According to HSE03, Ge2Sn2TeSSe2 (Cm) (remark: doubtful: it includes the strain energy of another functional's geometry) has an energy of mixing ΔE_mix (reference states: GeSnSSe and GeSnTeSe, both in space group Cm) of 19.26 meV atom⁻¹.